Simulation summary

## BSe (P-3m1), sheet, 1 layer
rVV10 results
conduction band minimum below the vacuum level: 2.90 eV

## AgOF(010) slab (C2/m, monoclinic), 4.8 Å thick film
GGA-PBEsol results
conduction band minimum below the vacuum level: 5.56 eV

## CsSrBiBr6(11-20) slab (P312, trigonal), 15.3 Å thick film
HISS results
conduction band minimum below the vacuum level: 3.47 eV

## In2GaPSb2(11-20) slab (P3m1, trigonal), 6.5 Å thick film
WC results
conduction band minimum below the vacuum level: 4.41 eV

## SnGeTe2(100) slab (Fdd2, orthorhombic), 19.4 Å thick film
LDA results
conduction band minimum below the vacuum level: 4.49 eV

## Ca2MoO5(100) slab (C2, monoclinic), 8.6 Å thick film
LAK results
conduction band minimum below the vacuum level: 2.23 eV

## HgGaSbTe(11-20) slab (R3m, rhombohedral), 8.9 Å thick film
HSE06 results
conduction band minimum below the vacuum level: 3.84 eV

## antifluorite rubidium oxide(110) slab (Fm-3m, cubic), 4.7 Å thick film
LDA results
conduction band minimum below the vacuum level: 0.47 eV

## KAuS3 (C2/c), (001) surface, 10.3 Å film
GGA-PBEsol results
conduction band minimum below the vacuum level: 3.25 eV

## Ba2OsH6(111) slab (Fm-3m, cubic), 18.4 Å thick film
vdW-DF2 results
remark: doubtful: the pseudopotential, basis or grid may have caused an error
conduction band minimum below the vacuum level: 0.59 eV

## GaAl4As5(100) slab (I-4m2, tetragonal), 6.0 Å thick film
vdW-DF3-opt2 results
conduction band minimum below the vacuum level: 5.11 eV

## CaZrO3 (R3c), (11-20) surface, 11.3 Å film
GGA-PBEsol results
conduction band minimum below the vacuum level: 2.09 eV

## CaGeO3 (calcium metagermanate) (R-3, rhombohedral), (11-20) slab, 10.3 Å thick film
r²SCAN results
conduction band minimum below the vacuum level: 2.68 eV

## MgZnTe2, (110) film, about 11 Å thick, with S for the outermost Te
HISS results
conduction band minimum below the vacuum level: 3.42 eV

## ZrTi3Se8, neutral Zr(Ti) center in a sheet, cell size N_atoms = 36
HSE06 results
conduction band minimum below the vacuum level: 5.22 eV

## MgSO4 (magnesium sulfate) (I-4, tetragonal), (100) slab, 10.4 Å thick film
HSE06 results
conduction band minimum below the vacuum level: 2.81 eV

## Ca2ZrO4(010) slab (Pbam, orthorhombic), 19.6 Å thick film
r²SCAN results
conduction band minimum below the vacuum level: 1.15 eV

## MgZn4Se4Te (Imm2), (100) surface, 8.2 Å film
LDA results
conduction band minimum below the vacuum level: 3.82 eV

## SrSeO4 (I41/a), (001) surface, 6.1 Å film
HSE03 results
conduction band minimum below the vacuum level: 2.71 eV

## AcOCl (P4/nmm), (100) surface, 10.5 Å film
SCAN results
conduction band minimum below the vacuum level: 1.08 eV

## La4N2SSe2(010) slab (C2/m, monoclinic), 6.0 Å thick film
r²SCAN results
conduction band minimum below the vacuum level: 2.92 eV

## RbScHgBr6(11-20) slab (P312, trigonal), 7.1 Å thick film
HSEsol results
conduction band minimum below the vacuum level: 4.06 eV

## Mn2Ta2O7 (C2/m), (110) surface, 10.5 Å film
r2SCAN+rVV10 results
remark: not the ground state
conduction band minimum below the vacuum level: 3.32 eV

## MgCN2 (magnesium cyanamide), (11-20) film, thickness ≈ 8 Å
EV93 results
conduction band minimum below the vacuum level: 1.69 eV